Calculated properties

SrIrIn5 [P4/mmm] by DFT-r2SCAN → average volume per atom 24 Å³ per atom
Mg2Ni2B3C2 [I4/mmm] by DFT-PBE → ρ 3.89 g cm⁻³, decomposition energy (negative if stable) 131 meV per atom, atomization energy per atom 5.33 eV per atom, total density of states (TDOS) at EF 0.42 per eV per atom